Cd2HgS2Se (P3m1), (11-20) surface, 4.3 Å film by MS2 → ionization potential 5.92 eV
ordered Si₀.₁₂₅Ge₀.₈₇₅ (P4̄3m) by PBEsol → bulk modulus 72 GPa
MnReS4 (P-1), sheet, 2 layers by MACE-MPA-0+D3(BJ) (machine-learned potential) → cleavage energy 0.55 J/m²
CdIn2Se4 (P-42m) by PBE → lattice constant a 5.891 Å, lattice constant c 6.084 Å [lab value: a = 5.81, c = 5.81 Å (α, 300 K)]
ordered Hf₀.₅Zr₀.₅N (P6̄m2) by PBEsol (remark: without LO-TO splitting) → top optical phonon 656 cm⁻¹
Rh3Al (P63/mmc), (0001) surface, 4.3 Å film by r2SCAN (remark: doubtful) → density of states within about 0.2 eV of the Fermi level 1.335 states/eV per atom
AlBN₂(112̄0) surface (R3m), t_film = 7.1 Å by PBEsol+D3(BJ) → electron affinity 2.87 eV
TiNbN2 (Pmm2), Hf substituting for Nb, 1 in 8 by PBE → density of states within about 0.4 eV of the Fermi level 0.589 states/eV per atom
Pb₃CdZnSe₅ (Cm) by PET-OMat-S (machine-learned potential) → volume 27.4 Å³ per atom
HfZrZn (I4mm) by MACE-MPA-0 (machine-learned potential) → volume 20.0 Å³ per atom
As₂Se₃ (P2₁/c), two-dimensional crystal, number of layers: 1 by PBE+D3(BJ) → mean distance to the nearest neighbour 2.416 Å, height between the outermost atoms 2.973 Å, lattice constant a 4.188 Å, lattice constant b 12.07 Å
MgCu2O3 (Pmmn), (100) surface, 4.1 Å film by PBE → density of states within about 0.2 eV of the Fermi level 0.433 states/eV per atom, spin polarisation near the Fermi level 15.54 %